{"compound": "ordered W0.5Mo0.5N", "space_group": "P-6m2", "system": "P-6m2 order with 25% unlike pairs", "method": "PET-OMAD-S (machine-learned potential)", "mean atomic volume [A^3/atom]": 10.0}
{"compound": "Ta2HfN3", "space_group": "P-6", "system": "on the lattice of Ta2NbN3", "method": "DFT-LDA", "DOS within ~0.2 eV of E_F [states/eV per atom]": 0.223}